Calculated properties

Formula; Symmetry; Method; Result
double perovskite LiBa2ReO6; Fm-3m; DFT-r2SCAN; position of the highest-frequency peak in the oxygen NQR spectrum 0.183 MHz
Cu₃ZnF₈; #1; DFT-r2SCAN; computed lowest direct bandgap 1.10 eV
C₆H₁₈O₈P₂Zn; #15; r2SCAN+rVV10 shifted to the HSE06 gap; "RI (long-wavelength limit) 1.55; high-frequency relative permittivity 2.40; optical constant n at 589 nm 1.56; birefringence in the long-wavelength limit 0.017; double refraction for 589 nm light 0.018; V_d 72"
ordered W₀.₅Mo₀.₅; #11; DFT-r2SCAN; ⟨ε_2^inter⟩ (800–2500 nm) 21
SrIrAl₁₁; #12; DFT-r2SCAN; "Bader volume averaged over Sr sites 17.9 Å^3; Bader volume averaged over Ir sites 38.4 Å^3; Bader volume averaged over Al sites 15.3 Å^3"
Gd₂Ir₂O₇; #227; DFT-r2SCAN; "imaginary part of the interband dielectric function at 0.5 eV 20; imaginary part of the interband dielectric function at 0.75 eV 9.8; imaginary part of the interband dielectric function at 1 eV 5.5; imaginary part of the interband dielectric function at 1.25 eV 1.6; imaginary part of the interband dielectric function at 1.5 eV 0.85; imaginary part of the interband dielectric function at 2 eV 0.00"
LaY₂SnN; #123; DFT-r2SCAN; "imaginary part of the interband dielectric function at 0.5 eV 1.7; imaginary part of the interband dielectric function at 0.75 eV 11; imaginary part of the interband dielectric function at 1 eV 28; imaginary part of the interband dielectric function at 1.25 eV 25; imaginary part of the interband dielectric function at 1.5 eV 14; imaginary part of the interband dielectric function at 2 eV 6.8"
Ag2BiS3; P-1; DFT-HSE06; computed band gap E_g 0.0 eV